| formula | symmetry | case | functional | result |
|---|---|---|---|---|
| gold tin phosphide AuSn3P | P2_1/m, no. 11 | 197Au Mössbauer spectrum | r2SCAN+rVV10 | Mössbauer quadrupole splitting of gold -1.67 mm/s; principal EFG component Vzz at the Au site -15.5 ×10²¹ V/m²; quadrupole asymmetry parameter for gold 0.29 |
| intermetallic La3Pd3Au | C2/m, no. 12 | 197Au Mössbauer spectrum | r²SCAN | Mössbauer quadrupole splitting of gold 2.51 mm/s; principal EFG component Vzz at the Au site 20.8 ×10²¹ V/m²; quadrupole asymmetry parameter for gold 0.95 |
| intermetallic Sr5RhAu2 | C2/c, no. 15 | 197Au Mössbauer spectrum | r²SCAN | Mössbauer quadrupole splitting of gold -0.88 mm/s; principal EFG component Vzz at the Au site -7.82 ×10²¹ V/m²; quadrupole asymmetry parameter for gold 0.60 |
| SrIr4Ga2Ge4 | I-42m | 193Ir Mössbauer spectrum | r²SCAN | Mössbauer quadrupole splitting of iridium -2.32 mm/s; principal EFG component Vzz at the Ir site -14.9 ×10²¹ V/m²; quadrupole asymmetry parameter for iridium 0.25 |
| silver gold germanide Ag3Au4Ge | I4/mmm, no. 139 | 197Au Mössbauer spectrum | r²SCAN | Mössbauer quadrupole splitting of gold -0.74 mm/s; principal EFG component Vzz at the Au site -6.16 ×10²¹ V/m²; quadrupole asymmetry parameter for gold 0.93 |
| barium nickel iridium silicide BaNiIrSi2 | I-4m2, no. 119 | 193Ir Mössbauer spectrum | r²SCAN | Mössbauer quadrupole splitting of iridium 0.47 mm/s; principal EFG component Vzz at the Ir site 3.04 ×10²¹ V/m²; quadrupole asymmetry parameter for iridium 0.00 |
| sodium bismuth iridium oxide NaBi2IrO6 | P2_1/c, no. 14 | 193Ir Mössbauer spectrum | r²SCAN | Mössbauer quadrupole splitting of iridium 0.59 mm/s; principal EFG component Vzz at the Ir site 3.51 ×10²¹ V/m²; quadrupole asymmetry parameter for iridium 0.76 |
| Sc3Au4In | P4/mmm | 197Au Mössbauer spectrum | r²SCAN | Mössbauer quadrupole splitting of gold -0.15 mm/s; principal EFG component Vzz at the Au site -1.26 ×10²¹ V/m²; quadrupole asymmetry parameter for gold 0.85 |
| SrIrF6·2H2O | P2_1/c, no. 14 | 193Ir Mössbauer spectrum | r²SCAN | Mössbauer quadrupole splitting of iridium -6.63 mm/s; principal EFG component Vzz at the Ir site -43.0 ×10²¹ V/m²; quadrupole asymmetry parameter for iridium 0.05 |
| magnesium gold gallium germanide Mg3AuGa3Ge2 | P-62m, no. 189 | 197Au Mössbauer spectrum | r²SCAN | Mössbauer quadrupole splitting of gold 0.00 mm/s |
| intermetallic LaIr2In7 | I4/mmm, no. 139 | 193Ir Mössbauer spectrum | r²SCAN | Mössbauer quadrupole splitting of iridium -0.65 mm/s; principal EFG component Vzz at the Ir site -4.18 ×10²¹ V/m²; quadrupole asymmetry parameter for iridium 0.00 |
| intermetallic Zr6IrIn2 | P-62m, no. 189 | 193Ir Mössbauer spectrum | r²SCAN | Mössbauer quadrupole splitting of iridium 7.64 mm/s; principal EFG component Vzz at the Ir site 49.5 ×10²¹ V/m²; quadrupole asymmetry parameter for iridium 0.00 |
| intermetallic Ag5AuSn2 | Pbam, no. 55 | 197Au Mössbauer spectrum | r²SCAN | Mössbauer quadrupole splitting of gold 0.35 mm/s; principal EFG component Vzz at the Au site 2.90 ×10²¹ V/m²; quadrupole asymmetry parameter for gold 0.98 |
| intermetallic Sc8IrAu2 | C2/m, no. 12 | 193Ir Mössbauer spectrum | r²SCAN | Mössbauer quadrupole splitting of iridium -2.20 mm/s; principal EFG component Vzz at the Ir site -14.2 ×10²¹ V/m²; quadrupole asymmetry parameter for iridium 0.14 |
| intermetallic Ti3PdAu | I4mm, no. 107 | 197Au Mössbauer spectrum | r²SCAN | Mössbauer quadrupole splitting of gold -2.55 mm/s; principal EFG component Vzz at the Au site -24.1 ×10²¹ V/m²; quadrupole asymmetry parameter for gold 0.00 |
| intermetallic Ni9IrPt2 | P4/mmm, no. 123 | 193Ir Mössbauer spectrum | r²SCAN | Mössbauer quadrupole splitting of iridium -0.17 mm/s; principal EFG component Vzz at the Ir site -1.10 ×10²¹ V/m²; quadrupole asymmetry parameter for iridium 0.00 |